formula	symmetry	theory	occupation n_3d per Cr atom	band center ε_3d − EF of occupied Cr states [eV]	occupation n_4d per Rh atom	band center ε_4d − EF of occupied Rh states [eV]	occupation n_5d per Ir atom	band center ε_5d − EF of occupied Ir states [eV]
Cr4RhIr	F-43m	DFT (r2SCAN)	5.2	-2.58	8.2	-3.31	7.9	-3.70